First-principles data

rev-vdW-DF2 predicts that SnGe3Te4 in Pm (+3% biaxial strain in the (001) plane) has an a-axis length of 4.714 angstrom, a lattice parameter b of 4.394 angstrom, a c of 11.77 angstrom, a mass density of 5.770 g/cm3, a mean nearest-neighbour (NN) spacing of 2.813 angstrom and a shortest Te–neighbor distance in the first coordination shell of 2.761 angstrom.